First-principles data

When La₄Ni₃Pd in #25 is calculated with DFT-r2SCAN, the CIE L* is 79, the CIELAB a* is 0.00, the CIELAB b* (+ yellow, − blue) is 3 and the CIELAB chroma C* is 3.

We ran DFT-r2SCAN on MgMoRh₆ in #123 and found that its CIE L* is 88, its CIELAB a* is -2, its CIELAB b* (+ yellow, − blue) is 0.00 and its CIELAB chroma C* is 2.

We ran DFT-r2SCAN on AcURu₂ in #166 and found that its CIE L* is 79, its CIELAB a* is 1, its CIELAB b* (+ yellow, − blue) is 3 and its CIELAB chroma C* is 3.

When Pt₅Cu₄Zn in #123 is calculated with DFT-r2SCAN, the CIE L* is 81, the CIELAB a* is 4, the CIELAB b* (+ yellow, − blue) is 3 and the CIELAB chroma C* is 5.

We ran DFT-r2SCAN on MnFe₂Ru in #139 and found that its CIE L* is 83, its CIELAB a* is -2, its CIELAB b* (+ yellow, − blue) is -3 and its CIELAB chroma C* is 3.

When TmRh₂Ge₂ in #139 is calculated with DFT-r2SCAN, the CIE L* is 76, the CIELAB a* is 0.00, the CIELAB b* (+ yellow, − blue) is 7 and the CIELAB chroma C* is 7.

When VS2 in R-3m is calculated with r2SCAN+rVV10, the CIE L* is 72, the CIELAB a* is -5, the CIELAB b* (+ yellow, − blue) is 15 and the CIELAB chroma C* is 16.

We ran DFT-r2SCAN on V2Ni3B2 in Cmmm and found that its CIE L* is 80, its CIELAB a* is 1, its CIELAB b* (+ yellow, − blue) is 1 and its CIELAB chroma C* is 1.

When BiIrTe in #14 is calculated with r2SCAN+rVV10, the CIE L* is 76, the CIELAB a* is 0.00, the CIELAB b* (+ yellow, − blue) is -1 and the CIELAB chroma C* is 1.

We ran DFT-r2SCAN on Hf₅Ru₄Pd in #123 and found that its CIE L* is 74, its CIELAB a* is 1, its CIELAB b* (+ yellow, − blue) is 4 and its CIELAB chroma C* is 4.

We ran DFT-r2SCAN on MnRh₄AuGa₂ in #123 and found that its CIE L* is 78, its CIELAB a* is -1, its CIELAB b* (+ yellow, − blue) is 1 and its CIELAB chroma C* is 1.

We ran DFT-r2SCAN on La₂CuPN in #11 and found that its CIE L* is 62, its CIELAB a* is 1, its CIELAB b* (+ yellow, − blue) is -6 and its CIELAB chroma C* is 6.

We ran r2SCAN+rVV10 on Y3Bi2Te in Immm and found that its CIE L* is 67, its CIELAB a* is -1, its CIELAB b* (+ yellow, − blue) is -2 and its CIELAB chroma C* is 2.

We ran DFT-r2SCAN on Ca5Ag6In in Immm and found that its CIE L* is 87, its CIELAB a* is 0.00, its CIELAB b* (+ yellow, − blue) is 5 and its CIELAB chroma C* is 5.

When Mn₂CoSi in #139 is calculated with DFT-r2SCAN, the CIE L* is 74, the CIELAB a* is 3, the CIELAB b* (+ yellow, − blue) is -1 and the CIELAB chroma C* is 3.

We ran r2SCAN+rVV10 on SrLa₄Sb₅ in #71 and found that its CIE L* is 61, its CIELAB a* is 4, its CIELAB b* (+ yellow, − blue) is -6 and its CIELAB chroma C* is 7.

We ran DFT-r2SCAN on BaMg₂PtGe in #107 and found that its CIE L* is 79, its CIELAB a* is -3, its CIELAB b* (+ yellow, − blue) is 3 and its CIELAB chroma C* is 5.

We ran DFT-r2SCAN on Hf₄RhPd in #65 and found that its CIE L* is 80, its CIELAB a* is 1, its CIELAB b* (+ yellow, − blue) is 4 and its CIELAB chroma C* is 5.

We ran DFT-r2SCAN on Y₃Ni₂Ir₇ in #166 and found that its CIE L* is 84, its CIELAB a* is 0.00, its CIELAB b* (+ yellow, − blue) is 3 and its CIELAB chroma C* is 3.

When Sr2MgPt3Si4 in P-4m2 is calculated with DFT-r2SCAN, the CIE L* is 78, the CIELAB a* is 1, the CIELAB b* (+ yellow, − blue) is 12 and the CIELAB chroma C* is 12.

When ScTiAg₄Al₂ in #123 is calculated with DFT-r2SCAN, the CIE L* is 71, the CIELAB a* is -1, the CIELAB b* (+ yellow, − blue) is 0.00 and the CIELAB chroma C* is 1.

We ran DFT-r2SCAN on V₄GeC₂S in #187 and found that its CIE L* is 76, its CIELAB a* is 3, its CIELAB b* (+ yellow, − blue) is 4 and its CIELAB chroma C* is 5.

We ran DFT-r2SCAN on SrAg₂Sn₂ in #12 and found that its CIE L* is 72, its CIELAB a* is 0.00, its CIELAB b* (+ yellow, − blue) is -7 and its CIELAB chroma C* is 7.

When SrIrZn₃ in #129 is calculated with DFT-r2SCAN, the CIE L* is 79, the CIELAB a* is -4, the CIELAB b* (+ yellow, − blue) is 6 and the CIELAB chroma C* is 7.

When TaMo₃BeB₃ in #38 is calculated with DFT-r2SCAN, the CIE L* is 76, the CIELAB a* is 0.00, the CIELAB b* (+ yellow, − blue) is 3 and the CIELAB chroma C* is 3.

When Hf3Mo2Au in P4/mmm is calculated with DFT-r2SCAN, the CIE L* is 73, the CIELAB a* is 7, the CIELAB b* (+ yellow, − blue) is 1 and the CIELAB chroma C* is 7.

We ran DFT-r2SCAN on tantalum disilicide in #139 and found that its CIE L* is 74, its CIELAB a* is 1, its CIELAB b* (+ yellow, − blue) is 3 and its CIELAB chroma C* is 3.

We ran DFT-r2SCAN on NiAuSn₂ in #164 and found that its CIE L* is 81, its CIELAB a* is 2, its CIELAB b* (+ yellow, − blue) is -1 and its CIELAB chroma C* is 2.

When NbV₆Sn₆ in #191 is calculated with DFT-r2SCAN, the CIE L* is 76, the CIELAB a* is -1, the CIELAB b* (+ yellow, − blue) is 4 and the CIELAB chroma C* is 4.

When YSc₂PtAu₂In₃ in #38 is calculated with DFT-r2SCAN, the CIE L* is 78, the CIELAB a* is -3, the CIELAB b* (+ yellow, − blue) is 8 and the CIELAB chroma C* is 9.

We ran DFT-r2SCAN on Mg2NiPt in Fm-3m and found that its CIE L* is 84, its CIELAB a* is 2, its CIELAB b* (+ yellow, − blue) is 6 and its CIELAB chroma C* is 6.

When TaVIr2 in P4/mmm is calculated with DFT-r2SCAN, the CIE L* is 77, the CIELAB a* is -1, the CIELAB b* (+ yellow, − blue) is -5 and the CIELAB chroma C* is 5.